optB88-vdW//rev-vdW-DF2 gives the cyclo[C(CH₂CH₃)CH₂CH₂CH₂CH] surface species on rhodium (100) (remark: the same calculation in rev-vdW-DF2 missed its lab check on binding energies) a harmonic free energy of adsorption at 10 Pa (200 °C) of -0.34 eV, a harmonic free energy of adsorption at 10 Pa (300 °C) of -0.05 eV and a harmonic free energy of adsorption at 10 Pa (400 °C) of 0.23 eV. r2SCAN+rVV10 predicts that ZrCl4 adsorbed on Si(111), with one F on each top Si atom (coverage 0.87 per nm², intact) (remark: an idealized termination; at best metastable, as a reacted form is lower in r2SCAN+rVV10) has a net Bader charge on the adsorbate of 0.05 e and a vacuum level shift on adsorption of 0.20 eV. r2SCAN-D4/SMD//B3LYP-D4 gives the aqueous cleavage of the Si-C bond of Si(OH)2F-CH3 (a cluster model of a low-k organosilicate) by H3PO4 (3 further explicit waters, etchant at 1 mol/L, associative path) (remark: this method missed its lab check; the change with temperature is unreliable) a log10 of the Eyring rate per bond in s⁻¹ (80 °C, 1 mol/L of etchant) of -10.9 and a log10 of the Eyring rate per bond in s⁻¹ (160 °C, 1 mol/L of etchant) of -8.6. rev-vdW-DF2 predicts that the reaction CH2CC* → CHCC* + H* on Hf/N-terminated HfN(100) (remark: this method missed its lab check) has an activation barrier from the adsorbed reactant of 1.30 eV. HSE06 on r2SCAN geometries gives an O atom (bonded to 1 Ga and 3 Zn; 2.69 Å from the defect) at interstitial H (charge -1; as H on metal; nearest metals Zn at 1.6 Å, Zn at 2.0 Å, Zn at 2.4 Å, Ga at 2.5 Å and Ga at 2.9 Å) in amorphous Ga-Zn oxide (Ga:Zn = 1:2) (remark: such values missed their lab check; a learned potential made the glass; usually not the lowest form at this charge; includes a lasting rearrangement of the glass) a quadrupole coupling C_Q of ¹⁷O of -2.52 MHz. DFT-r2SCAN predicts that O diffusing along the Σ11 (113)[11̄0] STGB of fcc Au (remark: this method missed its lab check) has a migration barrier of the interstitial O (along [1-10]) of 0.50 eV and a migration barrier of the interstitial O (along [33-2]) of 0.62 eV. r2SCAN with HSE06 band edges gives La on In's site in bixbyite In2O3 (space group Ia-3) (on the 24d site with 6 O neighbours at a mean 2.19 Å) (remark: a further charge may be stable) a highest stable charge of 1 e. DFT-r2SCAN predicts that sulfur on the zinc site (S_Zn) in zinc-blende ZnS (space group F4̄3m, #216) (charge +1, Cs but nearly C2v symmetry, atom: the defect's S, with 2 S as neighbours) has an on-site force constant (stiffest axis, with all other atoms held) of 10.8 eV/Å², an on-site force constant (middle axis, with all other atoms held) of 8.61 eV/Å² and an on-site force constant (softest axis, with all other atoms held) of 0.55 eV/Å². r2SCAN+rVV10 predicts that WCl₅ on the bare Ta-terminated θ-TaN(0001) surface (coverage 1.12 per nm², reacted: split into WCl2 (on Ta) and 3 × Cl (on Ta), 3 W-Cl bonds opened) (remark: this method missed its lab check; the surface is metastable, as it has a lower form; other products may be lower) has a reactive adsorption energy from the gas (negative if exothermic) of -9.87 eV. PBEsol ΔSCF on r2SCAN+rVV10 geometries predicts that a C atom (in C2H6N; bonded to 3 H and N) of reacted SiMe2(NMe2)2 (split into C4H10NSi (on Ti), 2 × H (on Ti) and C2H6N (on Ti)) on pristine Ti(0001) (coverage 0.84 per nm²) (remark: its lab check passed, but had no case like this; other products may be lower) has a core-level C 1s binding energy (from the Fermi level, calibrated to one measured line) of 285.61 eV. r2SCAN ΔSCF on r2SCAN+rVV10 geometries predicts that a Cl atom (in Cl3Ti; bonded to Ti; accepting an H bond from O; one of 3 alike) of the adsorbed product of the step O-H* + TiCl4 → O-TiCl3* + HCl on Si₀.₅Ge₀.₅(100) with every Si–Ge dimer saturated by OH (on Si) and H (on Ge), adjacent dimers in a row oppositely oriented (coverage 0.82 per nm²) (remark: its lab check passed, but had no case like this; one random arrangement of the alloy; the product may have lower forms; less sure, as electrons probably drifted into a level that the hole pulls down) has a core-level Cl 2p3/2 binding energy (from the vacuum level of the adsorbate-free surface, calibrated to one measured line) of 203.86 eV. DFT-r2SCAN gives a Si dangling bond (backed by three O) with Al in place of the Si near the interface of SiO2 on Si(110) (4.3 Å into the amorphous SiO2 from interface 2) (remark: one site in one model; not checked against measurements) a passivation reaction energy (negative if exothermic) exchanging atoms with fcc Al and Si (Fermi level at mid-gap of Si) of -1.55 eV. r2SCAN+rVV10 predicts that the etch step (*C)2(*CH)CH + H2O(g) → (*C)(*CH)CH(OH) + *CH (H2O breaking the C-C back bond) on diamond(100)-(2×1):H, one H per dimer carbon atom (1.01 nm² cell) (remark: not checked against measurements) has an adsorption energy before reaction (negative if bound) of -0.14 eV and a reaction energy (from the separated reactants to the product) of 3.49 eV. rev-vdW-DF2 predicts that an ordered monolayer of the carboxylic acid C19H38O2 (R-COOH → RCOO* + ½ H2, R = octadecyl) on adsorbate-free W₂N(001) (tetragonal, β-Mo₂N prototype) (3.64 molecules per nm², 2 per cell) (remark: not checked against measurements) has a work function of the uncoated surface of 4.23 eV. HSE06 on r2SCAN geometries predicts that a Ga atom (bonded to 4 O; 3.41 Å from the defect) at interstitial H (charge +1; as a hydroxyl; nearest metals Ga at 2.3 Å, Ga at 2.6 Å, In at 2.7 Å, Zn at 3.0 Å and Ga at 3.2 Å) in amorphous 1:4:1 indium-gallium-zinc oxide (remark: such values missed their lab check; a learned potential made the glass) has a quadrupole coupling C_Q of ⁷¹Ga of -15.5 MHz. r2SCAN with semicore states predicts that an O atom (bonded to 3 Ga at 1.82 to 2.06 Å) in Ga-Zn-O in the amorphous phase (Ga:Zn at. ratio 5:1) (defect-free, quenched sample 3) (remark: such values missed their lab check; a learned potential made the glass) has a quadrupole coupling C_Q of ¹⁷O of 5.58 MHz. PBEsol on r2SCAN+rVV10 geometries predicts that a short-circuited Ru(0001)/ZrO₂(111)/Ru(0001) capacitor with a polar Pca2_1 film (6 cation planes thick, hcp Ru strained to fit the film, abrupt single-domain model, polarization counted from cubic fluorite, with 1/2 H added for each outermost cation at its top interface) (remark: not checked against measurements; such voltages were far off in lab checks, mostly with the wrong sign) has a built-in voltage (top electron barrier minus bottom, at zero displacement field) of -0.03 V. RPBE on rescaled r2SCAN geometries gives diffusion of interstitial carbon in Ta₂N (tantalum heminitride) (space group P3̄1m, #162) (at rest C takes a site of N and pushes that atom out) (remark: not checked against measurements; the lowest interstitial has a host atom off its site, which may take a high barrier to reach; in the undisturbed crystal it would dissolve less, bind to vacancies more strongly and perhaps move faster; reaching this path from the most stable site may cost more) a migration barrier for diffusion within the (001) plane (without zero-point energy) of 3.08 eV and a migration barrier for diffusion within the (001) plane (with zero-point energy from r2SCAN) of 3.04 eV. HSE06 on r2SCAN+rVV10 geometries predicts that perovskite CaTiO3 with 2 Na for Ca and 2 Ta for Ti in 8 formula units (one quasi-random cell, stress-free) (remark: not checked against measurements; the perovskite cell's tilts and polarity may come from its cation order) has an energy relative to 0.75 perovskite CaTiO3 + 0.25 perovskite NaTaO3 of 31.3 meV per formula unit. G0W0@ωB97X-D3(BJ)//ωB97X-D3(BJ) gives gaseous Rh(chd) (name: (1,3-cyclohexadiene)rhodium) (remark: not checked against measurements) a binding energy of occupied level 19 (counted from the highest, with levels of like energy grouped) of 19.2 eV, a binding energy of occupied level 20 (counted from the highest, with levels of like energy grouped) of 19.9 eV, a binding energy of occupied level 21 (counted from the highest, with levels of like energy grouped) of 23.1 eV, a binding energy of occupied level 22 (counted from the highest, with levels of like energy grouped) of 23.6 eV and a binding energy of occupied level 23 (counted from the highest, with levels of like energy grouped) of 25.9 eV. PBEsol on r2SCAN geometries gives Co migration by the interstitial mechanism in HfB2 (space group P6/mmm) (remark: not checked against measurements) a migration barrier (within the (001) plane) of 1.54 eV, a migration barrier (in all three dimensions) of 2.07 eV, an energy of the true interstitial above the lowest form, where it takes a host atom's site of 1.25 eV and a migration barrier as a true interstitial, never resting on a host atom's site of 0.29 eV. DFT-r2SCAN predicts that an O atom (bonded to 1 In and 2 Ga; 3.08 Å from the defect) at an O vacancy holding one H (charge -1; as H on metal; the missing O was bonded to 1 In, 2 Ga and 1 Zn; nearest metals Ga at 1.6 Å, Ga at 1.8 Å, Zn at 2.5 Å, In at 2.8 Å and Ga at 3.3 Å) in amorphous In-Ga-Zn oxide (In:Ga:Zn = 2:3:1) (remark: not checked against measurements; a learned potential made the glass; metals trap two of the electrons, and in HSE06 such forms are almost never as stable as charge +1; without the cell's charged background, about 0.2 eV higher per unit of positive charge; with the core hole its sign may differ) has an initial-state O 1s binding-energy shift (relative to its element's mean in the defect-free film) of -0.12 eV and an initial-state O 1s binding-energy shift (relative to the same atom without the defect) of -0.40 eV. rev-vdW-DF2 gives the band of the antisymmetric deformation of CH3 bonded to Si (4 modes per cell) at the reacting site before the step O-H* + O-SiMe2(NMe2)* → (O)2SiMe2* + HNMe2 (earlier: SiMe2(NMe2)2 binds at O-H and loses NMe2 as HNMe2) on amorphous InGaZnO₄ with a surface OH density of 6.9 nm⁻² (1.2 nm² cell) (remark: such values missed their lab check in r2SCAN+rVV10; one small patch, and a learned potential made the glass) a harmonic wavenumber (intensity-weighted mean) of 1401 cm-1. DFT-r2SCAN predicts that an N dangling bond (backed by three Ga) near the interface of Al2SiO5 on GaN(0001) (1.1 Å into the GaN from interface 2, the N face, (000-1), of GaN against Al2SiO5, total charge +1, reaction: among the atoms of N-H + H on an anion, a step that breaks N-H and O-H and forms N-H and O-H) (remark: one path at one site in one model; not checked against measurements) has an energy of the final state relative to the neutral dangling bond alone, H2 in the gas and a hole at the valence edge of GaN of -3.59 eV. DFT-PBEsol gives the band of the skeletal bend at Si bonded to three C and three Ru (mixed with the symmetric Ru-Si stretch of Si bonded to three C and three Ru; Ru-C stretch of CH3 bonded to Ru and Si; one mode per cell) at the reacting site before the step SiMe3* → SiMe2* + Me* (earlier: SiMe3(NMe2) dissociates at its bond to NMe2) on bare Ru(0001) (1.0 nm² cell) (remark: not checked against measurements) an infrared intensity (per cell, field normal to the surface) of 3.2 km/mol. PBEsol ΔSCF on r2SCAN+rVV10 geometries predicts that a Cl atom (in Cl4Hf; bonded to Hf, and to Ga of the surface; accepting an H bond from N) of reacted HfCl4 (turned into Cl4FHf (with F from the slab, on F and Ga)) on GaN(10-10), with one F on each top Ga and one H on each top N (coverage 1.01 per nm²) (remark: not checked against measurements; other products may be lower) has a core-level Cl 2p3/2 binding-energy shift (relative to Cl bonded to Hf in gaseous HfCl4) of -0.85 eV. r2SCAN+rVV10 gives an unsupported 6-cation-layer (111) slab cleaved from ferroelectric o-HfO₂ (Pca21) (polar axis c, with 1 × (OH⁻ added on the positive face and H⁺ added on the negative face), doped with 2 Y for Hf and 1 O vacancy per 45 Å² cell, dopants in the outermost cation layer at the polarization's positive face) (remark: not checked against measurements; includes a lasting rearrangement of the host; sensitive to the arrangement of H; the k-mesh can miss a band edge) an ionisation energy (polarization's positive face) of 5.94 eV, an ionisation energy (polarization's negative face) of 6.30 eV, an electron affinity (polarization's positive face) of 1.19 eV, an electron affinity (polarization's negative face) of 1.56 eV and a calculated band gap (counting any surface states) of 4.74 eV. DFT-PBEsol gives a single Sb adatom at a B step (with a triangular microfacet) of Pt(111) a distance to the nearest Pt atom (at the step's foot) of 2.65 Å, a Bader charge (at the step's foot) of 0.76 e and a magnitude of its Hirshfeld spin moment (at the step's foot) of 0.00 μB. PBEsol + spin-orbit coupling + Landauer transport predicts that Mo at the Σ = 9 (114)[11̄0] symmetric tilt grain boundary in bcc W (substituting for W, 1.17 solute atoms per nm²) (remark: the same calculation in r2SCAN missed its lab check on pure metals' clean boundaries; may not be converged) has a specific resistance added to the clean boundary's of -0.020 fΩ m², a specific resistance of 1.58 fΩ m², a mean electron reflection probability of 56.0 % and a Landauer conductance per area of 0.3546 ×10¹⁵ S/m². binary-encounter-Bethe (BEB) theory on G0W0 levels//ωB97X-D3(BJ) gives gaseous CH3OO (name: methylperoxyl radical) (remark: not checked against measurements) an electron-impact ionization rate coefficient (Maxwellian electrons, kT = 2 eV) of 6.3e-17 m³/s, an electron-impact ionization rate coefficient (Maxwellian electrons, kT = 3 eV) of 6.4e-16 m³/s, an electron-impact ionization rate coefficient (Maxwellian electrons, kT = 5 eV) of 5.2e-15 m³/s and an electron-impact ionization rate coefficient (Maxwellian electrons, kT = 10 eV) of 3.3e-14 m³/s. r2SCAN on HSE06 geometries predicts that an osmium substitutional on gallium (Os_Ga) in cubic gallium monoarsenide (charge 0, spin 1/2, about C3v symmetry, nucleus: Ga with 4 As at 2.45 Å, 7.96 Å from the atom with the most spin, mean of 3 alike) (remark: sensitive to the k-mesh; rough, as it's sensitive to the k-mesh; the isotropic part lacks core polarization; in a test radical the isotropic part was over 25% off the all-electron value) has an isotropic ⁶⁹Ga hyperfine coupling a of 34.6 MHz and an axial ⁶⁹Ga hyperfine coupling b (A∥ = a + 2b) of 1.03 MHz. DFT-r2SCAN predicts that an O atom (bonded to 1 In and 3 Zn; 3.13 Å from the defect) at an O vacancy (charge 0; the missing O was bonded to 1 In and 3 Zn; nearest metals Zn at 1.5 Å, Zn at 1.5 Å, In at 2.1 Å, Zn at 2.5 Å and Zn at 3.0 Å) in amorphous In-Zn oxide (In:Zn = 1:3) (remark: not checked against measurements; a learned potential made the glass; it may ionize in a larger cell; with the core hole its sign may differ) has an initial-state O 1s binding-energy shift (relative to its element's mean in the defect-free film) of 0.52 eV and an initial-state O 1s binding-energy shift (relative to the same atom without the defect) of 0.06 eV.